Calculated properties

formula & system & measured & theory & theoretical band gap [eV] \\
\hline
c-BP & ε_[111] = -0.5%, uniaxial & unstrained BP (F-43m): band gap = 2.0 eV (298 K) & PBE+D3(BJ) & 1.2 \\